Calculated properties

compound, functional, remark, reaction energy (each species adsorbed separately) [eV]
conversion of adsorbed CHCHCHC(CH)CHC and adsorbed oxygen into adsorbed CCHCHC(CH)CHC and adsorbed OH on Ru(0001), optB88-vdW//rev-vdW-DF2, not checked against measurements, 0.38